First-principles data

r2SCAN predicts that 4H-Ge (P63/mmc) (+3% shear strain between [0001] and [11-20]) has a lowest optical phonon at the zone centre (negative if imaginary) of 50.70 cm⁻¹. PET-OMat-S (machine-learned potential) gives orthorhombic Co<sub>3</sub>Ni<sub>7</sub> (Amm2, orthorhombic) a lowest optical phonon at the zone centre (negative if imaginary) of 132.1 cm⁻¹. MACE-MPA-0 (machine-learned potential) predicts that rhombohedral C<sub>4</sub>Hf<sub>2</sub>VW (R-3m, rhombohedral) has a lowest optical phonon at the zone centre (negative if imaginary) of 73.16 cm⁻¹. r2SCAN gives LaYO3 (P3m1) a lowest optical phonon at the zone centre (negative if imaginary) of 117.9 cm⁻¹. PET-OMAD-S (machine-learned potential) gives tetragonal Pb<sub>2</sub>SSn<sub>2</sub>Te<sub>3</sub> (P4/mmm, tetragonal) a lowest optical phonon at the zone centre (negative if imaginary) of -116.9 cm⁻¹. PBEsol predicts that BaPbRhGe2 (I4mm) has a lowest optical phonon at the zone centre (negative if imaginary) of 65.10 cm⁻¹. rVV10 predicts that C5H4N2O2 (P21/m) (at 1 GPa) has a lowest optical phonon at the zone centre (negative if imaginary) of 49.45 cm⁻¹. BEEF-vdW predicts that rhombohedral CdInSSb (R3m, rhombohedral) has a lowest optical phonon at the zone centre (negative if imaginary) of 35.40 cm⁻¹. PBEsol predicts that quartz (silica) (P3<sub>2</sub>21, trigonal) has a lowest optical phonon at the zone centre (negative if imaginary) of 119.4 cm⁻¹, a mean electronic relative permittivity of 2.496, a long-wavelength refractive index (mean over directions) of 1.580 and a birefringence (extraordinary less ordinary index) of 0.010. Experimentally, it has an electronic permittivity of 2.4 (α-quartz), a refractive index of 1.555 (quartz, average index) and a size of the birefringence of 0.009 (quartz (amethyst), single crystal). PBEsol gives tetragonal AuLi<sub>4</sub> (I4/m, tetragonal) a lowest optical phonon at the zone centre (negative if imaginary) of 160.7 cm⁻¹. PET-OMat-S (machine-learned potential) gives AgCu2Ga5 (Cm) a lowest optical phonon at the zone centre (negative if imaginary) of 22.18 cm⁻¹. MACE-MPA-0 (machine-learned potential) predicts that Sr3Ni2O5 (Immm) has a lowest optical phonon at the zone centre (negative if imaginary) of 66.04 cm⁻¹. MACE-MPA-0 (machine-learned potential) predicts that triclinic CdHgMg<sub>4</sub>S<sub>6</sub> (P1, triclinic) has a lowest optical phonon at the zone centre (negative if imaginary) of 41.01 cm⁻¹. SevenNet-l3i5 (machine-learned potential) gives WTiPt2 (Cmmm) a lowest optical phonon at the zone centre (negative if imaginary) of 43.55 cm⁻¹. PET-OMat-S (machine-learned potential) gives a 2D form of CdSeSnTe (in-plane ε<sub>xx</sub> = ε<sub>yy</sub> = +2%) a lowest optical phonon at the zone centre (negative if imaginary) of 22.58 cm⁻¹. SevenNet-l3i5 (machine-learned potential) gives CaBAsO5 (P3121) a lowest optical phonon at the zone centre (negative if imaginary) of -128.7 cm⁻¹.